Computed values

otherwise clean AlSb(110), reaction PH3(g) + CH3* → PH2* + CH4(g) (exchange with a surface group; the molecule's H atom bonds to the surface group's C atom, and the rest of the molecule stays on the surface) at a surface Al atom, a neighbouring Sb bears H, 1.61 nm² cell by r2SCAN+rVV10 => Bader partial charge of the reacting aluminum atom at the transition state 1.93 e, Bader partial charge of the reacting carbon atom at the transition state -0.66 e, Bader partial charge of the reacting phosphorus atom at the transition state 0.48 e, Bader partial charge of the reacting hydrogen atom at the transition state 0.21 e